## Rh2O3(II)-type Al2O3, substitutional molybdenum on the aluminum site, Mo doping level: 12.5%
DFT-PBEsol results
remark: doubtful
calculated max. energy gap near EF: 2.534 eV
experimental value: undoped Al2O3 (phase not stated): band gap 9.0 eV (approximate)